DFT results

formula  space group  case  method  r2SCAN-calculated energy of nondissociative adsorption of H2 [eV]
Co3CuGa4  R3  (10-11) slab  r²SCAN  -0.55
CrSi2-type HfSn2  -  (11-21) slab  r²SCAN  -0.43
LaZnSbO  P4/nmm  (110) slab  r²SCAN  -0.10
Rh2Ti3Cl18  I4122  (001) slab  r²SCAN  -0.61
BaTaO3  Pm-3m  (100) slab  r²SCAN  -0.23
MgCd2Se3  Imm2  (010) slab  r²SCAN  -0.06
half-Heusler ScPtSb  -  (110) slab  r²SCAN  -0.21
SrLaAsTe  R3m  (11-20) slab  r²SCAN  -0.19
Ca2Hf3O8  P-1  (201) surface  r²SCAN  -0.15
Mg8TiHg7  P4mm  (108) slab  r²SCAN  -0.33
Ba2PI  R-3m  (10-14) slab  r²SCAN  -0.08
Mg3HfTa6O20  Cmm2  (010) surface  r²SCAN  -0.28
Ni3GeBi  P-6m2  (0001) slab  r²SCAN  -0.56
GdNiO3  Pnma  (121) surface  r²SCAN  -0.13
SmNiAsO  P4/nmm  (110) surface  r²SCAN  -0.16
Pd2V5Mo2N6  P3m1  (0001) slab  r²SCAN  -0.16
NbMoO4  Pbcn  (001) surface  r²SCAN  -0.36